First-principles data

H-terminated Ru(0001) with one H atom in every fcc hollow, reaction Hf(MeCp)2Me(OMe) → C14H19HfO* + H* (by C-H scission; Hf(MeCp)2Me(OMe) = methoxo(methyl)bis(methylcyclopentadienyl)hafnium), surface cell area 1.01 nm², p = 10 Pa; transition-state theory on rev-vdW-DF2//r2SCAN+rVV10 (remark: this method missed its lab check on sticking probabilities; another reaction may be faster; assumes that the H is carried off; crowded by its periodic images); log10 of the net rate per site in s⁻¹, ignoring competing reactions (150 °C): -11.4; log10 of the net rate per site in s⁻¹, ignoring competing reactions (250 °C): -9.6; log10 of the net rate per site in s⁻¹, ignoring competing reactions (350 °C): -8.4; log10 of the net rate per site in s⁻¹, ignoring competing reactions (450 °C): -7.4